{"compound": "Mo(110), with half a layer of O in threefold hollows (2×1)", "system": "Br atom (bonded to 3 Mo of the surface) of reacted HBr (split into Br (on Mo) and H (on Mo)), coverage 0.89 per nm²", "method": "r2SCAN+rVV10", "remark": "other products may be lower", "length of the shortest bond from bromine to surface molybdenum [Å]": 2.64, "maximum Br–Mo bond distance to the substrate [Å]": 2.74, "vertical offset Δz from the highest non-H atom of the pre-adsorption surface [Å]": 1.0}